GeBi₂Se₄ (R3̄m, rhombohedral)
functional: r²SCAN+rVV10
mean electron effective mass: 0.17 m_e

Zr2TaNb5Se12 (P1)
functional: vdW-DF-C09
mean electron effective mass: 1.18 m_e

Mg₂Hg₂SSeTe₂ (Cmm2, orthorhombic)
functional: TASK
mean electron effective mass: 0.17 m_e

Cs₂TiTeO₆ (Fm3̄m, cubic)
functional: PBEsol
mean electron effective mass: 0.44 m_e

Al₂BAs₂Sb (Imm2, orthorhombic)
functional: r²SCAN-L
mean electron effective mass: 0.28 m_e

MgGeO₃ (C2/m, monoclinic)
functional: LDA
mean electron effective mass: 0.34 m_e

Li₆PO₅I (F4̄3m, cubic)
functional: HLE16
mean electron effective mass: 0.62 m_e

CaSn₂Se₃ (P3̄m1, trigonal)
functional: r2SCAN
mean electron effective mass: 0.19 m_e

ZnAsS₃ (C2/m, monoclinic)
functional: TASK
mean electron effective mass: 0.59 m_e

Ag₃TiF₇ (R3m, rhombohedral)
functional: r²SCAN+rVV10
mean electron effective mass: 0.67 m_e

Zn₂TiSe₂S₂ (Fmm2, orthorhombic)
functional: HSE06
mean electron effective mass: 0.60 m_e

SbScSeSTe (Cm)
functional: r²SCAN+D3(BJ)-ATM
mean electron effective mass: 0.87 m_e

AlGa₃S₆ (P1, triclinic)
functional: WC
mean electron effective mass: 0.25 m_e

Sn2PtS4Se2 (P3m1)
functional: r²SCAN+rVV10
mean electron effective mass: 0.48 m_e

MgHgS2 (Cm)
functional: TASK
mean electron effective mass: 0.23 m_e

SnHfO₃ (R3m, rhombohedral)
functional: PBEsol
mean electron effective mass: 0.37 m_e